DFT results

| formula | symmetry | theory | E_form [eV per atom] |
|---|---|---|---|
| AuNiAg4 | P4/mmm | DFT (LDA) | 0.1 |